Simulation summary

At the PBEsol level, randomly placed Ga atoms on Si sites in TiSi2 (space group Fddd) (2.9 per 100 lattice sites, or 4% of the Si sites) shows a DOS at EF of 0.40 states/(eV atom).
At the HSE06 level, an O vacancy with added F near the interface of Al2O3 on Ga-terminated GaAs(001) (0.1 Å into the amorphous Al2O3 from interface 1, the upper cation-terminated (001) face of GaAs against Al2O3) (remark: one site in one model; one charge is only metastable; this method missed its lab check) shows a (+1/0) charge transition level above the VBM of GaAs of 1.85 eV.
At the r²SCAN+rVV10 level, the Pd_2 cluster on the clean wurtzite ZnO(10-10) surface (lowest form found, unreacted with the surface) (remark: this method missed its lab check) shows an energy released per atom when isolated adatoms aggregate into the cluster (positive if exothermic) of 0.35 eV, a dissociation energy for loss of one atom as an isolated adatom of 0.70 eV and a cluster binding energy per atom with respect to atoms in vacuum (> 0 if bound) of 2.57 eV.
According to ωB97M-V//ωB97X-D3(BJ), the protonolysis channel of the gas-phase TaI5 + (CH3)2NNH2 reaction leading to Ta(CH3N(CH3)NH)I4 + HI (remark: this method missed its lab check on activation energies) has a ΔHTS (298 K, singlet, step 2 of 2, vs. separated reactants) of -38.3 kJ/mol.
According to HISS, a complex of one oxygen vacancy and 2 fluorine atoms near the interface of Si4O5N2 on Si(001) (0.6 Å into the amorphous Si4O5N2 from interface 1) (remark: one site in one model; its depth differs with its charge; not checked against measurements) has a passivation reaction energy referenced to molecular F2 (EF at Si mid-gap, negative = exothermic) of -10.40 eV and a passivation reaction energy (negative if exothermic) from 2 HF, releasing H2 (Fermi level at mid-gap of Si) of -4.32 eV.
According to RPBE//rev-vdW-DF2, Ru(dmbd)(CO)3 adsorbed on Ru(10-15) precovered with 5.9 O per nm² (1.69 nm² cell, dmbd: 2,3-dimethylbutadiene) (remark: the same calculation in rev-vdW-DF2 missed its lab check on clean surfaces; the search may have missed a lower arrangement of the layer) has an adsorption energy E_ads (negative = bound) of -0.24 eV.
According to B3LYP-D4/C-PCM with no outer waters, the neutral complex [Ru(C2H4NO2)2(OH)(H2O)] in water (octahedral, doublet, ligand bound by 2 amine N and 2 carboxyl O; ligand, in any protonation state: glycinate) has a shortest Ru–O bond distance to the ligand's carboxyl O of 2.010 Å, a longest bond distance between Ru and a carboxyl O of the ligand of 2.067 Å, a shortest Ru–N(amine) bond length of 2.113 Å, a longest bond length from Ru to the ligand's amine N of 2.118 Å, a Ru–OH distance of 1.969 Å and a Ru–O distance to the aqua ligand of 2.124 Å.
At the r²SCAN+rVV10 level, an O atom (bonded to C, and to Pd of the surface; accepting an H bond from O) of intact adsorbed hexafluoroacetylacetone (enol) on bare Pd(111) (coverage 0.95 per nm²) shows a d(O–C) of 1.33 Å, an O(adsorbate)-Pd(surface) bond distance of 2.15 Å, a H···A distance as acceptor A in O–H···A of 1.68 Å and a height along the surface normal, measured from the adsorbate-free slab's topmost heavy atom of 2.0 Å.